Computed values

vdW-DF2 run on Ni6Zn2Ge (P-62m), (10-10) surface, 11.7 Å film (remark: doubtful: it includes the strain energy of another functional's geometry) finished: surface energy σ = 1.16 J/m2
r²SCAN+SOC run on Pd12CuSb3 (P4/mmm), neutral Pd vacancy (site 1 of 5), 32-atom cell, from the pure elements (remark: doubtful: it includes the strain energy of another functional's geometry) finished: energy of formation = 1.31 eV
RS-DDH run on tetragonal zircon VBiO4 (No. 141), substitutional Ni impurity at the Bi site, 1 in 8 finished: calculated HOMO-LUMO gap = 1.524 eV, net spin magnetisation per cell = 3 μB, largest single-site spin moment (m_max) = 2.065 μB
r²SCAN+SOC run on MoTa4S3Se7 (No. 160), neutral Se monovacancy (site 6 of 7), 45-atom cell, from the pure elements (remark: doubtful: it includes the strain energy of another functional's geometry) finished: energy of formation = 2.59 eV
PBEsol run on CoRu3NbTi3 (No. 38) finished: average DOS within approximately ±0.4 eV of the Fermi level = 0.656 states/eV per atom, spin polarization near EF = 15.70 %, largest single-site spin moment (m_max) = 1.169 μB
r²SCAN run on fluorite-type PtAl2 (Fm-3m), Zn substituting for Al, 1 in 16 finished: energy of substitution = 0.88 eV
r²SCAN run on Ni3Co2Fe3(110) (No. 99), 8.6 Å film finished: average DOS within approximately ±0.2 eV of the Fermi level = 0.732 states/eV per atom, spin polarization near EF = -59.11 %, largest single-site spin moment (m_max) = 3.291 μB
HSE12s run on W2Zr2C3 (No. 166) finished: calculated band-gap energy = 0.00 eV
LDA run on ZnN6 (No. 1), substitutional P impurity at the N site (site 5 of 8), 1 in 24 (remark: doubtful: it includes the strain energy of another functional's geometry) finished: energy of substitution = 1.12 eV
rVV10 run on PtSn3S4Se4 (No. 6), substitutional Al impurity at the Sn site (next to 3 S and 3 Se), 1 in 6 finished: calculated largest spacing between adjacent energy levels near the Fermi level = 0.230 eV, calculated HOMO-LUMO gap = 0.000 eV
LDA run on SrO3(010) (No. 41), 12.9 Å film finished: E_vac − E_VBM = 4.54 eV
PBEsol run on NiMo2 (No. 140) finished: volume per atom = 13.7 Å³ per atom
r²SCAN run on ordered BaIn0.5Ga3.5 (No. 115), neutral In-on-Ga antisite defect (site 2 of 5), 30-atom cell finished: average outward displacement of the defect's nearest neighbors = 0.098 angstrom, maximum atomic displacement in the host lattice = 0.099 angstrom
HSE06 run on Zn2Rh5Ti(100) (No. 139), 7.8 Å film finished: work function φ = 4.73 eV
PBEsol run on HgCd2S2Se (No. 36) finished: bulk modulus B0 = 58 GPa
OFR2 run on GaTi3O (No. 63), substitutional Mo impurity at the Ti site (site 2 of 2), 1 in 18 (remark: doubtful: it includes the strain energy of another functional's geometry) finished: energy of substitution = 1.47 eV
r²SCAN+rVV10 run on CuCo2Si2 (No. 127), substitutional Au impurity at the Co site, 1 in 12 finished: average DOS within approximately ±0.4 eV of the Fermi level = 0.315 states/eV per atom
rVV10 run on MnTiTe4 (No. 164), neutral Ti-on-Te antisite defect (next to 3 Mn), 24-atom cell, from the pure elements (remark: doubtful) finished: energy of formation = 1.36 eV
r²SCAN run on In4N3As (No. 25) finished: average DOS within approximately ±0.4 eV of the Fermi level = 0.067 states/eV per atom
MACE-MPA-0 (machine-learned potential) run on FePd2Pt2 (Cm) finished: volume per atom = 15.0 Å³ per atom
rVV10 run on SiS (No. 12) finished: volume per atom = 23.8 Å³ per atom
rev-vdW-DF2 run on SnW2Te2S2Se2 (No. 1) finished: formation enthalpy = -0.28 eV/atom
PBEsol run on Y3NdS6(010) (No. 11), 5.9 Å film (remark: doubtful: the run may have ended in a false, metastable or unconverged electronic or spin state) finished: E_vac − E_VBM = 4.83 eV
r²SCAN+D3(BJ)-ATM run on InPt3Rh (No. 63) finished: formation enthalpy = -0.29 eV/atom